{"compound": "silicon", "space_group": "Fd-3m", "system": "Se on Si's site at the perfect screw dislocation, Burgers vector 1/2⟨110⟩, line along ⟨110⟩, core structure: glide set, reconstructed with a double period, one defect per 15.4 Å of line", "method": "r²SCAN", "remark": "this method missed its lab check; the clean core has a lower form, which was corrected for", "binding energy to the dislocation (positive if they attract, charge +1) [eV]": 0.99, "binding energy to the dislocation (positive if they attract, charge 0) [eV]": 1.20}
{"compound": "silicon carbide", "space_group": "P6_3mc", "system": "Ta on Si's site at the Si core of the basal 30° Shockley partial, 4H polytype, Burgers vector 1/3⟨1-100⟩, line along ⟨11-20⟩, glide plane (0001), core structure: glide set, with its core atoms paired along the line, one defect per 12.3 Å of line", "method": "dielectric-dependent r2SCAN hybrid on r2SCAN geometries", "remark": "the same calculation in r2SCAN missed its lab check in Si", "binding energy to the dislocation (positive if they attract, charge +1) [eV]": 0.76}